Q: What does r²SCAN+rVV10 give for trigonal Mg₃In₆Te₈ (P-3m1)?
A: The V/N is 30 A^3/atom.